rutile PbO₂; DFT-r2SCAN; luminous transmittance in daylight (200 nm film) 6 %